First-principles data

r²SCAN+rVV10 predicts that one Si atom on free-standing pristine monolayer h-BN (at the transition state for passing through) (remark: bonds of the sheet break open) has a calculated electronic bandgap at the Gamma point (periodic sheet, 72 atoms) of 2.04 eV.
HSE06-D3(BJ) on r²SCAN+rVV10 geometries predicts that one H2O molecule on free-standing monolayer h-BN with a triangular 16-atom hole (ten B and six N) whose 12 rim atoms are replaced by O (at the permeation transition state, relaxed defect with two inequivalent sides, one labeled upper) has a calculated electronic bandgap at the Gamma point (periodic sheet, 112 atoms) of 5.79 eV.
r²SCAN+rVV10 gives one He atom on free-standing monolayer 1H-WS2 with a vacancy of one W and three of its S neighbours (cut from the upper face) (upper-face physisorption minimum) (remark: the defect has reconstructed, with an atom moved to another site) a calculated electronic bandgap at the Gamma point (periodic sheet, 77 atoms) of 0.99 eV.
HSE06-D3(BJ) on r²SCAN+rVV10 geometries gives one S atom on free-standing monolayer 1H-WS2 with two S vacancies, one in each face and as close as they can be (position: landing site) a calculated electronic bandgap at the Gamma point (periodic sheet, 79 atoms) of 1.93 eV.